OFR2 predicts that HgCrF₆ (R-3, #148) has a calculated largest spacing between adjacent energy levels near the Fermi level of 1.476 eV and a calculated E_gap (HOMO-LUMO) of 0.000 eV. evGW0@r2SCAN predicts that C replacing O (CO) (site 2 of 4) in CaGa₄O₇ (C2/c, #15) (7.14% C) has a calculated largest spacing between adjacent energy levels near the Fermi level of 4.468 eV and a calculated E_gap (HOMO-LUMO) of 4.468 eV. HSE06 hybrid DFT gives a neutral S-on-Te antisite defect (STe) (site 3 of 3) in Mo₄S₃Se₂Te₃ (Pm, #6) (24-atom cell) a calculated largest spacing between adjacent energy levels near the Fermi level of 1.172 eV and a calculated E_gap (HOMO-LUMO) of 1.172 eV. HISS gives a neutral Sr vacancy (VSr) (site 1 of 3) in BaSr₃Zr₄O₁₂ (Pm, #6) (40-atom cell) a calculated largest spacing between adjacent energy levels near the Fermi level of 4.705 eV, a calculated E_gap (HOMO-LUMO) of 0.712 eV, a total spin moment ms of the cell of 2 μ_B and a maximum spin magnetic moment on a single atom of 0.650 μ_B.